First-principles data

At the r2SCAN+rVV10, harmonic level, chalcopyrite BeSnAs2 (I-42d) shows a min. optical phonon freq. at Γ (DFT-r2SCAN, neg. if imag.) of 82 cm^-1, a highest optical phonon frequency at the Gamma point calculated with r2SCAN without LO/TO splitting of 526 cm^-1, a lowest cell-doubling phonon frequency (r2SCAN, negative if imaginary) of 60 cm^-1, a largest imaginary phonon frequency (r2SCAN, given as negative, 0 if none) of 0 cm^-1, an upper limit of the r2SCAN phonon spectrum of 535 cm^-1 and a ⟨ω_ph⟩ (r2SCAN) of 240 cm^-1.
According to r2SCAN, harmonic, LiSr2GaAs2F2 (P-4m2) has a min. optical phonon freq. at Γ (DFT-r2SCAN, neg. if imag.) of 78 cm^-1, a highest optical phonon frequency at the Gamma point calculated with r2SCAN without LO/TO splitting of 392 cm^-1, a lowest cell-doubling phonon frequency (r2SCAN, negative if imaginary) of 47 cm^-1, a largest imaginary phonon frequency (r2SCAN, given as negative, 0 if none) of 0 cm^-1, an upper limit of the r2SCAN phonon spectrum of 408 cm^-1 and a ⟨ω_ph⟩ (r2SCAN) of 198 cm^-1.
According to r2SCAN, harmonic, BaPd2In (Pmmn) has a min. optical phonon freq. at Γ (DFT-r2SCAN, neg. if imag.) of 54 cm^-1, a highest optical phonon frequency at the Gamma point calculated with r2SCAN without LO/TO splitting of 199 cm^-1, a lowest cell-doubling phonon frequency (r2SCAN, negative if imaginary) of 23 cm^-1, a largest imaginary phonon frequency (r2SCAN, given as negative, 0 if none) of 0 cm^-1, an upper limit of the r2SCAN phonon spectrum of 199 cm^-1 and a ⟨ω_ph⟩ (r2SCAN) of 103 cm^-1.
According to r2SCAN, harmonic, delta′-SrSiO3 (P21/c) has a min. optical phonon freq. at Γ (DFT-r2SCAN, neg. if imag.) of 56 cm^-1, a highest optical phonon frequency at the Gamma point calculated with r2SCAN without LO/TO splitting of 1069 cm^-1, a lowest cell-doubling phonon frequency (r2SCAN, negative if imaginary) of 38 cm^-1, a largest imaginary phonon frequency (r2SCAN, given as negative, 0 if none) of 0 cm^-1, an upper limit of the r2SCAN phonon spectrum of 1096 cm^-1 and a ⟨ω_ph⟩ (r2SCAN) of 433 cm^-1.
At the r2SCAN, harmonic level, Sc3TaN4 (P63/mmc) shows a min. optical phonon freq. at Γ (DFT-r2SCAN, neg. if imag.) of 65 cm^-1, a highest optical phonon frequency at the Gamma point calculated with r2SCAN without LO/TO splitting of 677 cm^-1, a lowest cell-doubling phonon frequency (r2SCAN, negative if imaginary) of 39 cm^-1, a largest imaginary phonon frequency (r2SCAN, given as negative, 0 if none) of 0 cm^-1, an upper limit of the r2SCAN phonon spectrum of 677 cm^-1 and a ⟨ω_ph⟩ (r2SCAN) of 397 cm^-1.
According to r2SCAN+rVV10, harmonic, Li2Zn(CO3)2 (R-3) has a min. optical phonon freq. at Γ (DFT-r2SCAN, neg. if imag.) of 129 cm^-1, a highest optical phonon frequency at the Gamma point calculated with r2SCAN without LO/TO splitting of 1422 cm^-1, a lowest cell-doubling phonon frequency (r2SCAN, negative if imaginary) of 29 cm^-1, a largest imaginary phonon frequency (r2SCAN, given as negative, 0 if none) of 0 cm^-1, an upper limit of the r2SCAN phonon spectrum of 1584 cm^-1 and a ⟨ω_ph⟩ (r2SCAN) of 553 cm^-1.
At the r2SCAN, harmonic level, La3YO6 (R-3) shows a min. optical phonon freq. at Γ (DFT-r2SCAN, neg. if imag.) of 75 cm^-1, a highest optical phonon frequency at the Gamma point calculated with r2SCAN without LO/TO splitting of 557 cm^-1, a lowest cell-doubling phonon frequency (r2SCAN, negative if imaginary) of 54 cm^-1, a largest imaginary phonon frequency (r2SCAN, given as negative, 0 if none) of 0 cm^-1, an upper limit of the r2SCAN phonon spectrum of 586 cm^-1 and a ⟨ω_ph⟩ (r2SCAN) of 269 cm^-1.
At the r2SCAN+rVV10, harmonic level, Bi6NbO12 (R-3) shows a min. optical phonon freq. at Γ (DFT-r2SCAN, neg. if imag.) of 68 cm^-1, a highest optical phonon frequency at the Gamma point calculated with r2SCAN without LO/TO splitting of 745 cm^-1, a lowest cell-doubling phonon frequency (r2SCAN, negative if imaginary) of -30 cm^-1, a largest imaginary phonon frequency (r2SCAN, given as negative, 0 if none) of -30 cm^-1 and an upper limit of the r2SCAN phonon spectrum of 745 cm^-1.
At the r2SCAN+rVV10, harmonic level, Sr3Y4O9 (R3) shows a min. optical phonon freq. at Γ (DFT-r2SCAN, neg. if imag.) of 74 cm^-1, a highest optical phonon frequency at the Gamma point calculated with r2SCAN without LO/TO splitting of 664 cm^-1, a lowest cell-doubling phonon frequency (r2SCAN, negative if imaginary) of 47 cm^-1, a largest imaginary phonon frequency (r2SCAN, given as negative, 0 if none) of 0 cm^-1, an upper limit of the r2SCAN phonon spectrum of 664 cm^-1 and a ⟨ω_ph⟩ (r2SCAN) of 278 cm^-1.
At the r2SCAN, harmonic level, BaZn2O3 (Cmc21) shows a min. optical phonon freq. at Γ (DFT-r2SCAN, neg. if imag.) of 63 cm^-1, a highest optical phonon frequency at the Gamma point calculated with r2SCAN without LO/TO splitting of 580 cm^-1, a lowest cell-doubling phonon frequency (r2SCAN, negative if imaginary) of -16 cm^-1, a largest imaginary phonon frequency (r2SCAN, given as negative, 0 if none) of -16 cm^-1 and an upper limit of the r2SCAN phonon spectrum of 588 cm^-1.
At the r2SCAN+rVV10, harmonic level, Hg2CdS3 (Cc) shows a min. optical phonon freq. at Γ (DFT-r2SCAN, neg. if imag.) of 19 cm^-1, a highest optical phonon frequency at the Gamma point calculated with r2SCAN without LO/TO splitting of 296 cm^-1, a lowest cell-doubling phonon frequency (r2SCAN, negative if imaginary) of 18 cm^-1, a largest imaginary phonon frequency (r2SCAN, given as negative, 0 if none) of 0 cm^-1, an upper limit of the r2SCAN phonon spectrum of 296 cm^-1 and a ⟨ω_ph⟩ (r2SCAN) of 157 cm^-1.
According to r2SCAN, harmonic, Mn2Pd3CuIn2 (R3m) has a min. optical phonon freq. at Γ (DFT-r2SCAN, neg. if imag.) of 59 cm^-1, a highest optical phonon frequency at the Gamma point calculated with r2SCAN without LO/TO splitting of 189 cm^-1, a lowest cell-doubling phonon frequency (r2SCAN, negative if imaginary) of 36 cm^-1, a largest imaginary phonon frequency (r2SCAN, given as negative, 0 if none) of 0 cm^-1, an upper limit of the r2SCAN phonon spectrum of 202 cm^-1 and a ⟨ω_ph⟩ (r2SCAN) of 131 cm^-1.